First-principles data

* monoclinic ordered CuIn0.5Al0.5O2 in P2/m, #10: DFT-PBEsol (remark: doubtful: it includes the strain energy of another functional's geometry) E_f -1.58 eV atom⁻¹
* rhombohedral TiCoPd3Si10 in R3m, #160: PET-OMat-S (machine-learned potential) E_f -0.28 eV atom⁻¹